First-principles data

[RPBE//r²SCAN+rVV10] clean InN(0001)-2×2 with In adatoms, neutral B atom on In's site, 1.30 nm² cell (remark: r2SCAN+rVV10 missed its lab check; its electronic state is in doubt): seg. energy (5th → 3rd atomic plane, negative if the 3rd is preferred) = -0.40 eV